| Compound | Space group | System | Method | Remark | Result | observed |
|---|---|---|---|---|---|---|
| LuNi6Se8 | Fm-3m, #225 | in the unit cell of LuCu6Se8 | PBEsol+DMFT | - | largest long-lived d-shell local moment in the paramagnetic state 0.862 Bohr magnetons; instantaneous d-shell moment (maximum over sites) 1.117 Bohr magnetons; m*/m_band 4.407 | - |
| Rb2SBr4 | I4/mmm, #139 | - | HSEsol | - | effective mass of electrons 0.62 m_0 | - |
| Fe13Ge3 | Pm-3m | -1.5% uniaxial strain along [110] | DFT-HSE06 | - | net spin moment 2.29 μB per atom | - |
| CdHgZnTe3 | P3m1, #156 | - | DFT (LDA) | - | elastic modulus C33 93.30 GPa; elastic modulus C44 14.54 GPa; Poisson's ratio νH in the Hill approximation 0.360; vL (polycrystal) 3.391 km/s; polycrystalline transverse sound velocity 1.585 km/s; Debye temperature (elastic) 169.7 K | - |
| alpha-B2O3 | P3121 | started as P31 | PBE0 | - | calculated minimum direct band gap 9.468 eV | - |
| Nb3MoAl4 | Pmm2 | - | vdW-DF2 | - | N(E) within ~0.4 eV of EF 0.718 states/eV per atom | - |
| Mn3Si (trimanganese silicide) | Pm-3n, #223 | - | DFT-PBEsol | - | frequency of the lowest Γ-point optical mode (negative values denote imaginary frequencies) 169.5 cm-1 | - |
| chalcopyrite CuBSe2 | - | under an applied pressure of 3 GPa | MS-PBEl | - | mh* (harmonic average over directions) 0.433 m_0 | - |
| HfZrVSe6 | R3, #146 | - | r2SCAN+D3(BJ) | - | volume 23.4 A^3/atom | - |
| In3AlNP3 | Amm2, #38 | - | GFN1-xTB (tight binding) | - | Debye temperature (elastic) 263.9 K | - |
| BiF3 (bismuth trifluoride) | P63/mmc, #194 | under an applied pressure of 2.5 GPa | r2SCANh | - | calculated minimum direct band gap 6.768 eV; median energy of optical transitions 9.253 eV | - |
| CoNiAgAl3 | I4/mmm, #139 | I4/mmm-ordered, unlike-pair fraction 100% | DFT-HSE06 | - | N(E) within ~0.4 eV of EF 0.395 states/eV per atom | - |
| SiCl2F3I | Cmce | at 2 GPa | DFT (LDA) | - | effective mass of electrons 1.38 m_0 | - |
| Ba2Cu2Cd2S5 | C2/m | - | DFT-PBEsol | - | bulk elastic modulus 48 GPa | - |
| ZnGa2SiO6 | P-6m2 | - | r2SCAN+D3(BJ) | - | enthalpy of formation -2.02 eV per atom | - |
| MnI2 | C2/m | - | r2SCAN+rVV10 | - | mh* (harmonic average over directions) 0.707 m_0; highest spin magnetic moment among all atomic sites 4.618 Bohr magnetons | MnI2 (hexagonal, P-3m1): ordered moment 4.6 μB (for Mn, neutron diffraction) |
| wurtzite BP | P63mc | +6.75% shear strain between [1-100] and [11-20] | DFT-HSE06 | - | calculated band gap Eg 0.86 eV | unstrained BP (F-43m): band gap 2.0 eV (298 K) |
| W2MoVTe8 | P3m1 | - | rev-vdW-DF2 | - | net spin moment 0.06 μB per atom | - |
| In3BN2P2 | P3m1, #156 | - | DFT-r2SCAN | - | N(E) within ~0.2 eV of EF 0.079 states/eV per atom | - |
| Y3GeS2 | C2/c | - | DFT-PBEsol | - | enthalpy of formation -1.80 eV per atom | - |
| Ni2IrPtCu2Al2 | P-4m2 | - | DFT-r2SCAN | - | enthalpy of formation -0.41 eV per atom | - |
| Ti6PdSn | P-3 | - | PET-OMat-S (machine-learned potential) | - | bulk elastic modulus 121 GPa | - |
| KRb5Cu2Br4 | C2/m, #12 | - | DFT (LDA) | doubtful | mh* (harmonic average over directions) 1.955 m_0 | - |
| CoPd2Ni9 | P4/mmm, #123 | - | EAM (force field) | - | bulk elastic modulus 166 GPa | - |